| crystal | symmetry | theory | bulk modulus [GPa] |
|---|---|---|---|
| cesium copper sulfide (CsCu4S3) | P4/mmm | DFT-r2SCAN | 51 |